Simulation summary

## freestanding MoSe₂ monolayer with adsorbed H₂S, molecular adsorption, coverage 0.66 nm⁻²
r²SCAN+rVV10 results
remark: not checked against measurements
adsorbate binding energy Eb (more negative = stronger binding): -0.16 eV

## BH₂OC(CF₃)(CHC(CF₃)(O))/Ru(0001)
RPBE//rev-vdW-DF2 results
remark: the same calculation in rev-vdW-DF2 missed its lab check
adsorption energy ΔE_ads (exothermic negative): -0.84 eV
ΔE_form against gas-phase BH₃, H₂O, CH₄, HF and H₂: 9.20 eV

## AlMe2Cl adsorbed on α-cristobalite SiO2(101) with 4.9 Si-H per nm², molecular adsorption, coverage 0.61 nm⁻²
CCSD(T)-corrected RPA+rSE//r²SCAN+rVV10 results
remark: not checked against measurements; counts from the monomer, though the vapour can be largely dimers
adsorbate binding energy Eb (more negative = stronger binding): -0.62 eV

## SiCl₄ adsorbed on OH-terminated amorphous Al₂O₃ (7.2 OH nm⁻²), molecular adsorption, coverage 0.90 nm⁻²
RPA@PBEsol//r²SCAN+rVV10 results
remark: not checked against measurements; one small patch, and a learned potential made the glass; the surface is metastable, as it has a lower form; a bond of the surface opens
adsorbate binding energy Eb (more negative = stronger binding): -0.56 eV

## HCl/IrSi(011), Si-terminated, axes b < a < c
optB88-vdW//rev-vdW-DF2 results
remark: the same calculation in rev-vdW-DF2 missed its lab check
adsorption energy ΔE_ads (exothermic negative): -0.36 eV

## atomic N on H/Si(111) with a single H bonded to each top Si atom, adsorbate surface density 0.87 × 10¹⁸ m⁻²
r²SCAN+rVV10 results
remark: not checked against measurements; at best metastable, as a reacted form is lower in r2SCAN+rVV10; a bond of the surface opens
adsorbate binding energy Eb (more negative = stronger binding): -4.00 eV
ΔE_ads relative to ½ N₂(g): 0.80 eV

## AlCl3 adsorbed on Rh(111)
r²SCAN+rVV10//rev-vdW-DF2 results
remark: the same calculation in rev-vdW-DF2 missed its lab check; some starts fell apart, so it may be short-lived; the slab's lower magnetic state isn't used
adsorption energy ΔE_ads (exothermic negative): -2.53 eV
ΔEf (vs. Al(s), HCl(g), H₂(g)): -5.65 eV

## atomic Br adsorbed on bare anatase TiO2(101), adsorbate surface density 0.86 × 10¹⁸ m⁻²
ωB97M-V//r²SCAN+rVV10 results
remark: not checked against measurements
adsorbate binding energy Eb (more negative = stronger binding): -0.30 eV
ΔE_ads relative to ½ Br₂(g): 0.72 eV

## AlCl₃ on clean monoclinic HfO₂(-111), molecular adsorption, coverage 0.76 nm⁻²
HSE06-D3//r²SCAN+rVV10 results
remark: not checked against measurements; counts from the monomer, though the vapour can be largely dimers
adsorbate binding energy Eb (more negative = stronger binding): -3.79 eV

## ZrCl4 adsorbed on hydroxylated wurtzite ZnO(0001), with 5.6 bridging OH per nm², coverage 0.92 per nm², intact
ωB97M-V//r²SCAN+rVV10 results
remark: not checked against measurements; the slab has an unscreened polarization field; a bond of the surface opens
adsorbate binding energy Eb (more negative = stronger binding): -3.97 eV

## PH3 adsorbed on bare CoSi2(111), ending in a Si-Co-Si trilayer, coverage 0.91 per nm², intact
vdW-DF2 results
remark: not checked against measurements
adsorbate binding energy Eb (more negative = stronger binding): -0.73 eV

## Al(C₂H₅)₂(CH₃) on the Al-terminated (110) surface of Al₃Ti
optB88-vdW//rev-vdW-DF2 results
remark: the same calculation in rev-vdW-DF2 missed its lab check; some starts fell apart, so it may be short-lived
adsorption energy ΔE_ads (exothermic negative): -1.05 eV
ΔEf (vs. Al(s), CH₄(g), H₂(g)): 2.36 eV

## W((CH3)3CN)2(N(CH3)2)2 adsorbed on W(110)
rev-vdW-DF2 results
remark: this method missed its lab check
adsorption energy ΔE_ads (exothermic negative): -4.58 eV
formation energy ΔEf with respect to solid tungsten and gaseous CH₄, NH₃ and H₂: 5.52 eV

## MeSH adsorbed on bare RuO2(110), molecular adsorption, coverage 0.85 nm⁻²
vdW-DF2 results
remark: the same calculation in r2SCAN+rVV10 missed its lab check; at best metastable, as a reacted form is lower in r2SCAN+rVV10
adsorbate binding energy Eb (more negative = stronger binding): -1.44 eV

## (CH₃)₃CNH₂/Co(0001)
RPBE//rev-vdW-DF2 results
remark: the same calculation in rev-vdW-DF2 missed its lab check
adsorption energy ΔE_ads (exothermic negative): -0.12 eV
formation energy relative to CH₄(g), NH₃(g) and H₂(g): 3.21 eV

## MoCp2Cl2 adsorbed on Mo(110)
rev-vdW-DF2 results
remark: this method missed its lab check; some starts fell apart, so it may be short-lived
adsorption energy ΔE_ads (exothermic negative): -3.28 eV
formation energy ΔEf with respect to solid molybdenum and gaseous CH₄, HCl and H₂: 7.52 eV

## H₂ on EtCp-precovered Ir(111) (2.5 EtCp/nm²), surface cell area 1.61 nm²
optB88-vdW//rev-vdW-DF2 results
remark: the same calculation in rev-vdW-DF2 missed its lab check on clean surfaces; it may split as it lands
adsorption energy ΔE_ads (exothermic negative): -0.09 eV

## NH₃ on an unpassivated Si₀.₅Ge₀.₅(100) film surface, buckled dimers, primitive (2×2) reconstruction, molecular adsorption, coverage 0.82 nm⁻²
ωB97M-V//r²SCAN+rVV10 results
remark: the same calculation in r2SCAN+rVV10 missed its lab check; one random arrangement of the alloy
adsorbate binding energy Eb (more negative = stronger binding): -1.66 eV

## adsorbed HF on a bare β-Si₃N₄ (10-10) surface, molecular adsorption, coverage 0.76 nm⁻²
r²SCAN+rVV10 results
remark: not checked against measurements; at best metastable, as a reacted form is lower in r2SCAN+rVV10
adsorbate binding energy Eb (more negative = stronger binding): -0.71 eV

## adsorbed HfCl₄ on 4H-SiC(0001):H with every surface Si site bearing one H, molecular adsorption, coverage 1.02 nm⁻²
rev-vdW-DF2//r²SCAN+rVV10 results
remark: not checked against measurements
adsorbate binding energy Eb (more negative = stronger binding): -0.31 eV

## NO adsorbate on the N/Ti-terminated TiN(100) facet
r²SCAN+rVV10//rev-vdW-DF2 results
remark: the same calculation in rev-vdW-DF2 missed its lab check
adsorption energy ΔE_ads (exothermic negative): -2.07 eV
formation energy relative to NH₃(g), H₂O(g) and H₂(g): 2.39 eV

## Ni/Si-terminated NiSi(111) with adsorbed cyclo-CH(SiCl₃)CHCHCHCH
r²SCAN+rVV10//rev-vdW-DF2 results
remark: the same calculation in rev-vdW-DF2 missed its lab check
adsorption energy ΔE_ads (exothermic negative): -2.27 eV
E_f (vs. HCl(g), SiH₄(g), CH₄(g), H₂(g)): 1.81 eV

## H₂O on OH/H-terminated GaN(10-10), one OH per top Ga and one H per top N, molecular adsorption, coverage 1.01 nm⁻²
rev-vdW-DF2//r²SCAN+rVV10 results
remark: not checked against measurements
adsorbate binding energy Eb (more negative = stronger binding): -0.61 eV

## MoO₂Cl₂ adsorbed on hydroxylated monoclinic ZrO₂(-111) with 4.5 × 10¹⁴ bridging OH per cm², molecular adsorption, coverage 0.75 nm⁻²
RPBE-D3//r²SCAN+rVV10 results
remark: not checked against measurements; a bond of the surface opens
adsorbate binding energy Eb (more negative = stronger binding): -1.93 eV

## ZrCl3 adsorbed on Si-terminated ZrSi2(021) (axes c < a < b)
RPBE//rev-vdW-DF2 results
remark: the same calculation in rev-vdW-DF2 missed its lab check
adsorption energy ΔE_ads (exothermic negative): -2.07 eV
ΔEf (vs. Zr(s), HCl(g), H₂(g)): -4.99 eV

## Al(dmap)(CH3)2 adsorbed on Al-terminated θ-CuAl2(001), dmap: 1-dimethylamino-2-propoxide
rev-vdW-DF2 results
remark: this method missed its lab check
adsorption energy ΔE_ads (exothermic negative): -1.66 eV
E_f [Al(s)/CH₄(g)/H₂O(g)/NH₃(g)/H₂(g) references]: 2.56 eV

## acetic acid adsorbed on a free monolayer of WS2, coverage 0.72 per nm², intact
ωB97M-V//r²SCAN+rVV10 results
remark: not checked against measurements
adsorbate binding energy Eb (more negative = stronger binding): -0.36 eV